When Zr substituting for Ti (next to 1 C and 5 N) in Hf3Ti3C2N4 (Cm) (1 in 9) is calculated with r2SCAN, the substitution energy is -0.01 eV. We ran PBEsol on the (001) surface plane of orthorhombic TaW₂ (Fmmm) (film thickness 20.3 Å) and found that its density of states within about 0.2 eV of the Fermi level is 0.545 states/eV per atom. When tetragonal O₆SnSr₂Zr (I4/m) is calculated with rigid-ion Morse (force field), the volume is 13.7 Å³/atom. We ran PBE on the (100) surface plane of orthorhombic AgCl₅Na₄ (Immm) (film thickness 6.0 Å) and found that its ionization energy is 5.02 eV. We ran PET-OMat-S (machine-learned potential) on neutral V(Al) (next to 11 Al and 1 Ga) in orthorhombic Al₇Ga (Cmmm) (32-atom host supercell, Ga-rich regime) and found that its formation energy is 0.52 eV. When Ti(Zr) in cubic CZr (on 1 of 16 sublattice sites) is calculated with LDA, the density of states within about 0.4 eV of the Fermi level is 0.158 states/eV per atom. When the (010) surface plane of orthorhombic Ge₅Sn (Imm2) (12.4-Å-thick slab passivated with hydrogen) is calculated with PBE+D3(BJ), the ionization energy is 4.18 eV. When monoclinic Ge₅N₈Sn (Pm) is calculated with SevenNet-l3i5 (machine-learned potential), the bulk modulus is 141 GPa. We ran vdW-DF-cx on the (11-20) surface of CdHgS2 (P3m1) (8.3 Å film) and found that its calculated smallest direct gap is 1.351 eV. When the (11-20) surface plane of trigonal Al₃As₂P (P3m1) (film thickness 8.0 Å) is calculated with SCAN, the electron affinity is 4.24 eV. We ran PBEsol on orthorhombic AlAs₂Ga₂InN₂ (Pmm2) and found that its density of states within about 0.4 eV of the Fermi level is 0.150 states/eV per atom. When the (010) surface of GaAl3 (C2/m) (14.6 Å film) is calculated with PBE, the density of states within about 0.2 eV of the Fermi level is 0.401 states/eV per atom. We ran r2SCAN on Ge(Al) in cubic AlN (F-43m) (on 1 of 27 sublattice sites) and found that its substitution energy is 4.63 eV. When orthorhombic AlAs₄Ga₄Sb (Imm2) is calculated with PBEsol (remark: doubtful: it includes the strain energy of another functional's geometry), the formation energy is -0.29 eV/atom. When the (100) surface plane of tetragonal HgK₂O₂ (I4/mmm) (film thickness 7.8 Å) is calculated with HSE06@PBE, the calculated smallest direct gap is 2.749 eV. When TiW3Al2C2 (P3m1) is calculated with PBE, the density of states within about 0.2 eV of the Fermi level is 0.402 states/eV per atom.